Calculated properties

[r2SCAN-L] Ca2Pb4TeSe3S2 in Pmm2 (remark: doubtful: it includes the strain energy of another functional's geometry): ΔEf = -1.14 eV atom⁻¹
[PBEsol] Tl2TcFCl5 in I4mm, No. 107: ΔEf = -1.03 eV atom⁻¹
[SOGGA] Sc2Ru6B in Fm-3m, No. 225: ΔEf = -0.19 eV atom⁻¹
[r2SCAN+D3(BJ)] RuPt4Pd in P4/mmm, No. 123: ΔEf = -0.03 eV atom⁻¹